Calculated properties

We ran r2SCAN meta-GGA on RuLaP (space group P2₁3) and found that its unscreened free-carrier plasma energy ħω_p is 2.16 eV, its lowest-energy plasmon is 14.45 eV, its plasmonic quality factor −ε1/ε2 at 633 nm is 0.10, its total solar absorptance of an opaque surface is 45 %, its daylight transmittance of a 10 nm film is 23 % and its average imaginary part of the interband relative permittivity (800–2500 nm) is 29.

We ran r2SCAN meta-GGA on Li₂NaSiF₈ (space group P2/m) and found that its nearest-neighbour bond length d(Si–F) is 1.69 Å, its shortest F–F bond length is 1.92 Å, its nearest-neighbour bond length d(Li–F) is 2.00 Å and its nearest-neighbour bond length d(Na–F) is 2.27 Å.